Cmc21 Cs2Se3(010) on F-43m GaAs(110), fit 4
functional: r²SCAN+rVV10
work of separation W_sep: 0.203 J m-2
d_min (film–substrate): 3.75 Å
interface dipole (ID): -1.12 eV

α-Al(110) deposited on cubic ZrO₂(110), coincidence cell 3
functional: r²SCAN+rVV10
remark: this method failed a lab check: work of separation
work of separation W_sep: 1.38 J m-2

P21/m MoTe2(001) on Fm-3m Cu(110)
functional: r²SCAN+rVV10
work of separation W_sep: 1.28 J m-2
d_min (film–substrate): 2.57 Å
contact potential difference (CPD): 0.197 eV

Pnma IrSi(011) on Fm-3m Cu(111)
functional: r²SCAN+rVV10
work of separation W_sep: 3.18 J m-2
d_min (film–substrate): 2.22 Å
contact potential difference (CPD): -0.0643 eV

hexagonal C(0001) deposited on orthorhombic CaNb₂O₄(011)
functional: r²SCAN+rVV10
remark: this method failed a lab check: work of separation
work of separation W_sep: 0.986 J m-2

R-3m CaCN2(01-12) on I41/amd HfSiO4(101)
functional: r²SCAN+rVV10
work of separation W_sep: 1.56 J m-2
d_min (film–substrate): 2.14 Å
interface dipole (ID): -0.115 eV

R3m BaTiO3(11-20) on Fd-3m Si(110)
functional: r²SCAN+rVV10
work of separation W_sep: 1.86 J m-2
d_min (film–substrate): 1.70 Å
interface dipole (ID): -1.39 eV

Fm-3m Pt(111) on Im-3m Ra(111)
functional: r²SCAN+rVV10
work of separation W_sep: 2.86 J m-2
d_min (film–substrate): 2.80 Å
contact potential difference (CPD): 3.59 eV